clean W(110) vs. amorphous SiO2 with 4.1 OH/nm², initial uptake of tris(dimethylamino)silane after the inhibitor (dimethylamino)trimethylsilane (100 Pa; a full layer wherever it stays), precursor at 10 Pa by transition-state theory on r2SCAN+rVV10 (no better than guessing on published processes) (remark: this method missed its lab check on sticking probabilities; first steps on ideal surfaces, not a film's selectivity; one patch of a glass that a learned potential made; the limits are for a further step that takes 1 s or no time; the slab has a lower form; this approach missed its lab check on selectivity; uptake on SiO2 is rough; uptake on W(110) may be too high) → lower limit of log10 of the uptake rate on W(110) over that on SiO2 (150 °C) -0.4, lower limit of log10 of the uptake rate on W(110) over that on SiO2 (250 °C) -2.9, upper limit of log10 of the uptake rate on W(110) over that on SiO2 (150 °C) 11.0, upper limit of log10 of the uptake rate on W(110) over that on SiO2 (250 °C) 8.7